* (010)-oriented orthorhombic Ge2 Si2 Ta1 W1 surface in Amm2, film thickness 7.0 Å: DFT (PBE) work function Φ 4.25 eV
* (010)-oriented monoclinic Hf1 O4 Zr1 surface in Pc, film thickness 5.0 Å: DFT-LDA ionization energy 7.38 eV
* monoclinic S4 Sn1 Zr1 in P2/m, 2D form, 3 ML: PBE+D3(BJ) ionization energy 6.55 eV
* monoclinic In1 S1 in C2/m, 2D form, 2 ML: PBE+D3(BJ) electron affinity 3.88 eV
* CdHg3Br8 in Pmm2: PBE+D3(BJ) electron effective mass m* 0.26 mₑ
* B19 MoIr in Pmma: DFT-LDA density of states N(E) averaged over approximately E_F ± 0.2 eV 0.692 states/eV per atom, average Fermi velocity 5.374 10⁵ m/s
* α-cristobalite SiO2 in P41212, (101) surface, 8.0 Å film: DFT-LDA calculated band gap 5.37 eV [measured: bulk SiO2 (amorphous, fused silica): band gap 9.0 eV (298 K)]
* wurtzite ZnSe in P63mc, (10-10) surface, 3.5 Å film: DFT (PBEsol) mean nearest-neighbour (NN) spacing 2.367 Å, height difference between the highest and lowest nuclei in the film 1.685 Å, minimum distance between any two atoms 2.367 Å